When tetragonal TaIr₃In₂ in P4/mmm, #123 is calculated with DFT (r2SCAN), the In quadrupolar coupling constant CQ (absolute value) is 79.9 MHz and the max. NQR freq. (In) is 13.3 MHz.
We ran r²SCAN+U on tetragonal BaCrSi₄O₁₀ in P4/ncc, #130 and found that its Cr quadrupolar coupling constant CQ (absolute value) is 24.7 MHz, its max. NQR freq. (Cr) is 12.4 MHz, its electric field gradient Vzz at Si is -3.06 ×10²¹ V/m² and its Si-site field-gradient asymmetry parameter is 0.23.
When orthorhombic MgRuIn in Cmcm, #63 is calculated with DFT (r2SCAN), the Ru quadrupolar coupling constant CQ (absolute value) is 50.0 MHz, the max. NQR freq. (Ru) is 14.9 MHz, the electric field gradient Vzz at In is 9.19 ×10²¹ V/m², the In-site field-gradient asymmetry parameter is 0.45, the In quadrupolar coupling constant CQ (absolute value) is 172 MHz and the max. NQR freq. (In) is 28.1 MHz.
We ran DFT (r2SCAN) on Pd4InBi in C2/m and found that its Bi quadrupolar coupling constant CQ (absolute value) is 291 MHz and its max. NQR freq. (Bi) is 48.3 MHz.
When tetragonal MgNiSn₄ in I4/mcm, #140 is calculated with DFT (r2SCAN), the Ni quadrupolar coupling constant CQ (absolute value) is 9.45 MHz, the max. NQR freq. (Ni) is 4.73 MHz, the electric field gradient Vzz at Sn is -4.35 ×10²¹ V/m² and the Sn-site field-gradient asymmetry parameter is 0.59.
We ran DFT (r2SCAN) on SrGe2 in R-3m and found that its Ge quadrupolar coupling constant CQ (absolute value) is 43.3 MHz and its max. NQR freq. (Ge) is 7.22 MHz.
We ran DFT (r2SCAN) on tetragonal CaPd₄Si₂ in P4₂/mnm, #136 and found that its Pd quadrupolar coupling constant CQ (absolute value) is 87.5 MHz, its max. NQR freq. (Pd) is 26.2 MHz, its electric field gradient Vzz at Si is 1.53 ×10²¹ V/m² and its Si-site field-gradient asymmetry parameter is 0.33.
We ran r²SCAN+U on tetragonal BiCrHfO₆ in P4₂nm, #102 and found that its Cr quadrupolar coupling constant CQ (absolute value) is 4.25 MHz, its max. NQR freq. (Cr) is 2.40 MHz, its electric field gradient Vzz at Hf is 13.1 ×10²¹ V/m², its Hf-site field-gradient asymmetry parameter is 0.72, its Hf quadrupolar coupling constant CQ (absolute value) is 1067 MHz and its max. NQR freq. (Hf) is 216 MHz.
We ran DFT (r2SCAN) on monoclinic LaRuZn in P2₁/c, #14 and found that its Ru quadrupolar coupling constant CQ (absolute value) is 104 MHz, its max. NQR freq. (Ru) is 29.3 MHz, its electric field gradient Vzz at Zn is 7.49 ×10²¹ V/m², its Zn-site field-gradient asymmetry parameter is 0.57, its Zn quadrupolar coupling constant CQ (absolute value) is 22.1 MHz and its max. NQR freq. (Zn) is 6.28 MHz.
We ran r²SCAN+rVV10 on tetragonal ordered KMg₀.₅Cd₀.₅Sb in P4̄m2, #115 and found that its Mg quadrupolar coupling constant CQ (absolute value) is 0.936 MHz, its max. NQR freq. (Mg) is 0.281 MHz, its electric field gradient Vzz at Cd is 0.40 ×10²¹ V/m², its Cd-site field-gradient asymmetry parameter is 0.00, its electric field gradient Vzz at Sb is -10.3 ×10²¹ V/m² and its Sb-site field-gradient asymmetry parameter is 0.64.
When trigonal KBaGaF₆ in P312, #149 is calculated with DFT (r2SCAN), the Ba quadrupolar coupling constant CQ (absolute value) is 0.621 MHz, the max. NQR freq. (Ba) is 0.310 MHz, the electric field gradient Vzz at Ga is 0.007 ×10²¹ V/m², the Ga-site field-gradient asymmetry parameter is 0.00, the Ga quadrupolar coupling constant CQ (absolute value) is 0.030 MHz and the max. NQR freq. (Ga) is 0.015 MHz.
When CaAu7Ga2Sn2 in Cmmm is calculated with DFT (r2SCAN), the Ga quadrupolar coupling constant CQ (absolute value) is 8.91 MHz, the max. NQR freq. (Ga) is 4.50 MHz, the electric field gradient Vzz at Sn is 15.0 ×10²¹ V/m² and the Sn-site field-gradient asymmetry parameter is 0.73.
We ran r²SCAN+rVV10 on InIBr in C2 and found that its Br quadrupolar coupling constant CQ (absolute value) is 242 MHz and its max. NQR freq. (Br) is 125 MHz.
When orthorhombic KAlVF₆ in Imma, #74 is calculated with r²SCAN+U, the Al quadrupolar coupling constant CQ (absolute value) is 4.38 MHz, the max. NQR freq. (Al) is 1.31 MHz, the electric field gradient Vzz at V is -2.58 ×10²¹ V/m², the V-site field-gradient asymmetry parameter is 0.74, the V quadrupolar coupling constant CQ (absolute value) is 3.24 MHz and the max. NQR freq. (V) is 0.655 MHz.
When rhombohedral BaCaPBr in R3m, #160 is calculated with r²SCAN+rVV10, the Ca quadrupolar coupling constant CQ (absolute value) is 2.30 MHz, the max. NQR freq. (Ca) is 0.492 MHz, the electric field gradient Vzz at P is 1.23 ×10²¹ V/m², the P-site field-gradient asymmetry parameter is 0.00, the electric field gradient Vzz at Br is -2.06 ×10²¹ V/m² and the Br-site field-gradient asymmetry parameter is 0.00.
When monoclinic BiInBr₆ in C2, #5 is calculated with r²SCAN+rVV10, the In quadrupolar coupling constant CQ (absolute value) is 14.5 MHz and the max. NQR freq. (In) is 2.39 MHz.